Task: estimate the r2SCAN result for symmetric [12̄10] tilt GB on the (101̄6) plane in hcp Ti (remark: not checked against measurements; r2SCAN puts another bulk phase lower).
Answer: work of separation to the crystal's plain, relaxed faces 3.41 J/m²